DFT results

Ti6AlIn2N3 in C2/m was studied in DFT-LDA, where its V/N equals 13.3 Å3/atom.
Within HSE06 hybrid DFT, tetragonal zircon BiVO4 in I41/amd (+2.25% biaxial strain in the (001) plane) is found to have a lowest Γ-point phonon frequency excluding acoustic modes (imaginary reported as negative) of -44.24 cm-1.
Within DFT (PBEsol), orthorhombic HgCs2I in #63 (remark: doubtful) is found to have an electronic DOS in a window of about ±0.2 eV centered on the Fermi energy of 0.383 states/eV per atom.
orthorhombic Al4InP3As2 in #44 ((001) biaxial strain, ε∥ = -3.6%, ε⊥ = 0) was studied in r2SCAN meta-GGA (remark: without LO-TO splitting), where its highest optical phonon frequency at Γ equals 490 cm-1.
tetragonal CuCo2Ti3 in #123 (ε_biax = -1.5% in the (001) plane) was studied in EAM (force field), where its V/N equals 14.3 Å3/atom.
orthorhombic CrReB2 in #38 was studied in OFR2, where its enthalpy of formation equals -0.32 eV per atom.
trigonal Sn3SiO8 in #143 was studied in DFT-LDA (remark: doubtful: it includes the strain energy of another functional's geometry), where its enthalpy of formation equals -1.87 eV per atom.
rhombohedral CS14 in #166 (at a pressure of 4.5 GPa) was studied in HSE06+D3, where its calculated band gap equals 3.29 eV.